TASK predicts that an O vacancy near the interface of Al2O3 on cation-terminated In0.5Ga0.5As(001) (3.3 Å into the amorphous Al2O3 from interface 2, the lower cation-terminated (001) face of In0.5Ga0.5As against Al2O3, at a site bonded to 3 Al) (remark: one site in one model; shallow levels aren't counted; a nearby site is lower; a lower state of another sort isn't counted; a lower structure may be missing) has a stable charge state across the In0.5Ga0.5As band gap of 2 e.